## tetragonal Sc2RuC2 (P4/mbm, No. 127)
HSE06 results
calculated band gap: 0.00 eV